Calculated properties

Formula & Space group & System & Theory & Remark & Result \\
\hline
ZrN & Fm-3m & Be diffusion via vacancies, on the N sublattice, in a pair with one N vacancy & PBEsol on r2SCAN geometries & not checked against measurements & solute-vacancy binding energy (positive if they attract) 0.21 eV \\
Ge & Fd-3m & Cr in an interstitial site at the coherent twin boundary with (111) twin plane, in the q = +1 charge state & r2SCAN (VASP) & - & magnetic moment of Cr (on the lowest site in the fault) 3.98 μB; magnetic moment of Cr (far from the fault) 3.86 μB \\
amorphous In-Zn mixed oxide with a molar In-to-Zn ratio of 5:1 & - & In atom (bonded to 5 O; to 6 O without the defect; 2.21 Å from the defect) at an O vacancy (charge 0; the missing O was bonded to 2 In and 2 Zn; nearest metals In at 1.6 Å, Zn at 1.9 Å, In at 2.2 Å, Zn at 2.7 Å and In at 3.8 Å) & r²SCAN & not checked against measurements; a learned potential made the glass; it may ionize in a larger cell; with the core hole its sign may differ & initial-state In 1s binding-energy shift (relative to its element's mean in the defect-free film) 0.16 eV; initial-state In 1s binding-energy shift (relative to the same atom without the defect) 0.44 eV \\
the reactant complex of the gas-phase ligand exchange Rh(CH3)F5 + Al(CH3)3 → Rh(CH3)2F4 + Al(CH3)2F & - & quartet & ωB97X-D3(BJ) & a species has a lower, rearranged form; a species is a high-lying quartet, not what would really form & entropy at 298 K and 1 bar relative to the separated reactants -152.5 J/(mol K) \\
4H-SiC & P63mc & Be on Si's site next to Sc on Si's site, 4H polytype, charge 0, spin 1/2, on the quasi-cubic site of Si and the quasi-cubic site of Si, about C1 symmetry, nucleus: Sc with 5 C at 2.12 to 2.91 Å, part of the defect, 3.79 Å from the atom with the most spin & PBEsol on HSE06 geometries & not checked against measurements; the sign means little, as η is near 1 & quadrupole coupling eQVzz/h of ⁴⁵Sc -6.43 MHz \\
Ir(cod)Cp(g) + HCOOH(g) → Ir(HCOO)(cod)(g) + CpH(g) & - & cod: 1,5-cyclooctadiene & ωB97M-V//ωB97X-D3(BJ) & this method missed its lab check on activation energies; part of the path wasn't followed, so the barrier may be higher & activation enthalpy at 298 K (from separated reactants, singlet path) 107.2 kJ/mol \\
β-Si3N4(0001) with 6.0 NH2 and 6.0 NH per nm² & - & reaction N-H* + SiHMe(OEt)2 → N-SiHMe(OEt)* + EtOH (first ligand exchange), 1.50 nm² cell & HSE06-D3(BJ)//r2SCAN+rVV10 & - & lowest unoccupied level of the slab (after the step, with any gaseous product gone, relative to vacuum) -0.65 eV \\
the second intermediate in the aqueous cleavage of the Si-Ge bond of Si(GeH3)(OH)2-GeH3 (a cluster model of SiGe) by HF2⁻ & - & 1 further explicit water, etchant at 1 mol/L, associative path; at this point: with the bond broken and a new group on the center & B3LYP-D4/C-PCM & - & Si-Ge distance (bond to the leaving group) 4.194 Å; Si-F distance (new bond) 1.632 Å; angle between the new bond and the bond to the leaving group 99 degrees \\
reaction of Ta(O)(OH)2(NHTa(O)(OH)2) with H2O in water to yield Ta(O)(OH)2(NH2) and Ta(O)(OH)3 & - & in pure water, 1 M undissociated molecules, continuum solvation only & ωB97M-V/SMD//B3LYP-D4 & checked against only a few measurements & Gibbs energy of reaction at 25 °C -48.8 kJ/mol; electronic energy of reaction -28.2 kJ/mol \\
a-SrTiO3 & - & reaction Ti-O + NH3 → Ti-NH2 + H-O of one molecule with one Ti-O bond, at one 1.92 Å bond picked as typical, with the attacked Ti bonded to 5 O, and the leaving O to 3 Ti and 2 Sr at angles of 84°, 92°, 102° and 114° to the bond & r2SCAN on r2SCAN+rVV10 geometries & barely checked against measurements; a learned potential made the glass; other bonds change too; probably about 0.2 eV too low, to judge by coupled cluster on molecules; the search is unsure in glasses with a metal; the attacked bond doesn't fully break & transition-state energy (relative to the free gas and the empty glass) 2.34 eV \\
VN & P-6m2 & In migration by the interstitial mechanism & optB86b-vdW on r2SCAN geometries & not checked against measurements & migration barrier (within the (001) plane) 1.94 eV; migration barrier (in all three dimensions) 2.70 eV; solution energy at the highest saddle (against bulk In) 17.41 eV \\
ZrCl4 on the α-cristobalite SiO2(101) facet with 4.9 OCH3 moieties per nm² & - & 0.61 intact molecules per nm² & r2SCAN+rVV10 & distant slab atoms move, so it may depend on the cell's size & net Bader charge on the adsorbate -0.06 e; vacuum level shift on adsorption 0.76 eV \\
one Ne atom on free-standing graphene with a four-atom hole (one C and its three neighbours) & - & at the bottom of the physisorption potential well & rev-vdW-DF2 on r2SCAN+rVV10 geometries & - & net spin moment 0.01 μB \\
HF2⁻-mediated Ge–Si bond scission in the SiGe model cluster GeH2(SiH3)-SiH3 in water & - & without additional explicit water molecules, etchant 1 mol L⁻¹, direct path (no adduct) & PBE0-D3(BJ)/SMD//B3LYP-D4 & this method missed its lab check; the change with temperature is unreliable; with so few waters the barrier may be far off; ωB97M-V's barriers for Ge and SiGe are far above those from measured etch rates & log10 of the Eyring rate per bond in s⁻¹ (80 °C, 1 mol/L of etchant) -9.6 \\
substitutional hydrogen on an oxygen site, H_O, in amorphous indium gallium magnesium oxide (In:Ga:Mg = 1:1:1) & - & - & DD-PBE0 & a learned potential made the glass; not checked against measurements & standard deviation over sites of the reaction energy per H of filling the vacancy from H2 gas (charge 0 when empty and +1 when filled, Fermi level at the conduction band minimum) 0.47 eV; standard deviation over sites of the reaction energy per H of filling the vacancy from H2 gas (charge +2 when empty and +1 when filled, Fermi level at the conduction band minimum) 0.47 eV \\
ZnO & - & Mg_Zn-Cu_Zn, charge 0, spin 1/2, about C1 symmetry, nucleus: Cu with 4 O at 1.89 to 2.04 Å, part of the defect and with the most spin & r2SCAN on HSE06 geometries & transition-metal guests' couplings missed their lab check; the orbital term is left out, and may be large & axial ⁶³Cu hyperfine coupling b (A∥ = a + 2b) 254 MHz \\
bare Si(100), with buckled dimers (p(2×2)) & - & band of the antisymmetric deformation of CH3 bonded to N (mixed with the bend of CH bonded to two C and Hf; 12 modes per cell) at the reacting site after the step HfCp(NMe2)3 → Hf(C5H5)(NMe2)2* + NMe2*, 1.2 nm² cell & r2SCAN+rVV10 & the product may have lower forms & harmonic wavenumber (intensity-weighted mean) 1473 cm-1; harmonic wavenumber with D in place of H 1061 cm-1 \\
the reaction SiHCl3* → SiHCl2* + Cl* on Si-terminated TaSi2(10-12) precovered with 17.7 Ta per nm² & - & 1.53 nm² cell & harmonic transition-state theory on optB88-vdW//rev-vdW-DF2 & the same calculation in rev-vdW-DF2 missed its lab check on clean surfaces' barriers; the layer has a lower arrangement that the search missed; the saddle is mainly another motion than the bond's breaking; further bonds break past the saddle & log10 of the reaction probability per collision from the gas (300 °C) 0.0 \\
a-InGaZnO (In:Ga:Zn = 3:2:1) & - & O atom (neighbours Ga at 1.85 Å (which has 3 O), Zn at 2.00 Å (4 O), Zn at 2.03 Å (4 O), In at 2.34 Å (6 O); 2.34 Å from the defect) at an O vacancy with one H 3.3 Å away (charge 0; as H on metal; the missing O was bonded to 1 Ga and 3 Zn; the metals nearest to the vacant site are Ga at 1.7 Å, In at 1.9 Å, Zn at 2.2 Å, Ga at 3.3 Å and In at 3.8 Å) & HSE06 on r2SCAN geometries & not checked against measurements; a learned potential made the glass; this form is never the stable one in HSE06 & isotropic ¹⁷O hyperfine coupling -48.5 MHz; principal ¹⁷O hyperfine value (smallest in size) -32.1 MHz; principal ¹⁷O hyperfine value (middle in size) -32.2 MHz; principal ¹⁷O hyperfine value (largest in size) -81.3 MHz \\
AlCl3 adsorbed on Al-terminated θ-CuAl2(001) precovered with 1.1 iPr-amd per nm² & - & 1.83 nm² cell, iPr-amd: N,N'-diisopropylacetamidinate & r2SCAN+rVV10//rev-vdW-DF2 & the same calculation in rev-vdW-DF2 missed its lab check on clean surfaces; the clean surface's cell may differ in width & change in adsorption energy from the clean surface (positive if weaker) -0.28 eV \\
monoclinic Ga2O3 & - & point defect Sb_Ga, charge +1, spin 1/2, on the Ga site with 6 O at a mean 2.00 Å, about Cs symmetry, nucleus: O with 3 Ga at 1.89 to 2.12 Å and 1 Sb at 2.17 Å, 2.17 Å from the atom with the most spin, mean of 2 alike & r2SCAN on HSE06 geometries & this charge is never the stable one; in a test radical the isotropic part was over 25% off the all-electron value & isotropic ¹⁷O hyperfine coupling a -98.7 MHz; axial ¹⁷O hyperfine coupling b (A∥ = a + 2b) -12.9 MHz \\
wet-etch step in which HF(aq) and H3O⁺(aq) together cleave the B-O bond of BF2-OSi(OH)3 (model cluster for borosilicate glass) & - & 1 M pre-complexed etchant, +3 explicit H2O, associative route & ωB97M-V/C-PCM//B3LYP-D4 & this method missed its lab check; rough, as its top isn't a saddle & Gibbs energy barrier at 25 °C (largest rise from the reactants or any minimum reached first) 53.1 kJ/mol; log10 of the Eyring rate per bond in s⁻¹ (25 °C, 1 mol/L of preassociated etchant) 3.5 \\
monoclinic HfO2 & P2_1/c & Si_Hf-Nb_Hf, charge -1, spin 1, about C1 symmetry, nucleus: Si with 5 O at 1.69 to 1.86 Å, part of the defect, 3.26 Å from the atom with the most spin & r2SCAN on HSE06 geometries & the isotropic part lacks core polarization & isotropic ²⁹Si hyperfine coupling a -52.7 MHz; axial ²⁹Si hyperfine coupling b (A∥ = a + 2b) -1.17 MHz \\
GaP & - & point defect Hf_Ga, charge -1, spin 1, about C3v symmetry, nucleus: Ga with 4 P at 2.34 to 2.37 Å, 3.89 Å from the atom with the most spin, mean of 6 alike & HSE & the isotropic part lacks core polarization & principal ⁶⁹Ga hyperfine value (smallest in size) 153 MHz; principal ⁶⁹Ga hyperfine value (middle in size) 154 MHz; principal ⁶⁹Ga hyperfine value (largest in size) 160 MHz \\